Computed values

InSb (space group P63/mmc)
functional: HSE12s
density of states within about 0.2 eV of the Fermi energy: 0.434 states/eV per atom
average Fermi velocity: 9.513 10⁵ m/s